Computed values

OZn, defect pair of a Zn monovacancy and substitutional In on the Zn site, charge 0, spin 1/2, about C1 symmetry, nucleus: Zn with 4 O at 1.96 to 1.98 Å, 4.8 Å from the atom with the most spin by HSE06 (remark: the isotropic part lacks core polarization) -> smallest-magnitude principal value of the ⁶⁷Zn hyperfine tensor -0.98 MHz, intermediate-magnitude principal value of the ⁶⁷Zn hyperfine tensor -1.82 MHz, ⁶⁷Zn A-tensor principal value (largest by magnitude) -2.01 MHz
GaInO$_{4}$Zn (#10), substitutional Os on the Ga site, Ga and Zn ordered in rows, charge +2, spin 1/2, about Cs symmetry, nucleus: Zn with 4 O at 1.92 to 2.05 Å, 3.26 Å from the atom with the most spin, mean of 2 alike by HSE06 (remark: the isotropic part lacks core polarization) -> smallest-magnitude principal value of the ⁶⁷Zn hyperfine tensor 5.76 MHz, intermediate-magnitude principal value of the ⁶⁷Zn hyperfine tensor 6.12 MHz, ⁶⁷Zn A-tensor principal value (largest by magnitude) 7.11 MHz